Computed values

formula	space group	system	method	result	lab value
SrCa	R-3m	-	DFT (PBE)	density of states within about 0.2 eV of the Fermi level 1.282 states/eV per atom; mean Fermi velocity 2.872 10⁵ m/s	-
NiVAs2	Pmn21	ε_[100] = -0.8%, uniaxial	DFT (PBEsol)	density of states within about 0.2 eV of the Fermi level 0.707 states/eV per atom; spin polarisation near the Fermi level -22.65 %; largest spin moment on one atom 0.648 μB; energy relative to the unstrained cell 0.311 meV/atom; uniaxial stress, positive in tension -0.763 GPa	-
ReC2	P63/mmc	-	rSCAN	density of states within about 0.2 eV of the Fermi level 0.374 states/eV per atom	-
IrPdSi2	Pmn21	+1.5% biaxial strain in the (001) plane	DFT (PBE)	density of states within about 0.2 eV of the Fermi level 0.187 states/eV per atom; energy relative to the unstrained cell 6.209 meV/atom; mean in-plane stress, positive in tension 4.438 GPa	-
TiNb3Al2C2	P3m1	under biaxial strain of +2.4% in the (0001) plane	DFT-LDA	density of states within about 0.2 eV of the Fermi level 0.436 states/eV per atom	-
Si7C3	R3m	+1.5% (0001) biaxial strain, out-of-plane dimension fixed	DFT (PBE)	density of states within about 0.2 eV of the Fermi level 0.192 states/eV per atom; mean in-plane stress, positive in tension 3.240 GPa	-
LiAu2Sb2	I4/mmm	-	r2SCAN meta-GGA	density of states within about 0.2 eV of the Fermi level 0.232 states/eV per atom	-
Ti2NCl	P-6m2	-	WC	density of states within about 0.2 eV of the Fermi level 0.504 states/eV per atom; mean Fermi velocity 2.638 10⁵ m/s	-
gamma-nickel	-	-	WC	density of states within about 0.2 eV of the Fermi level 1.617 states/eV per atom; mean Fermi velocity 2.961 10⁵ m/s; spin polarisation near the Fermi level -79.43 %; largest spin moment on one atom 0.699 μB	ordered moment = 0.6 μB (fcc, for Ni, 0 K, neutron diffraction)
TaSn2S3Se3	P3m1	under 1.5 GPa pressure	DFT (PBEsol)	density of states within about 0.2 eV of the Fermi level 0.233 states/eV per atom	-
fcc iridium	Fm-3m	-	LAK	density of states within about 0.2 eV of the Fermi level 0.917 states/eV per atom; mean Fermi velocity 7.860 10⁵ m/s	-
SnZnO2	P-6m2	-	DFT (PBE)	density of states within about 0.2 eV of the Fermi level 0.193 states/eV per atom; mean Fermi velocity 5.146 10⁵ m/s	-